Computed values

compound & symmetry & system & functional & result \\
\hline
Al3As2Sb & I-4m2 & +1.5% uniaxial strain along [001] & AM05 & mh* (harmonic average over directions) 0.203 mₑ; elastic strain energy 1.119 meV atom⁻¹; uniaxial stress (+ tensile, − compressive) 0.987 GPa \\
In2AlAs3 & Cc, #9 & +2% (010) biaxial strain, out-of-plane dimension fixed & PBEsol & elastic strain energy 9.036 meV atom⁻¹; mean in-plane normal stress in the tension-positive convention 2.658 GPa \\
Ba2HfNbO6 & P4/mmm, #123 & - & PBEsol & DOS at the Fermi level 0.235 states/eV per atom \\
AlCu & Pm-3m, #221 & under an applied pressure of 6 GPa & LDA & electronic density of states near the Fermi level (within about 0.2 eV) 0.316 states/eV per atom \\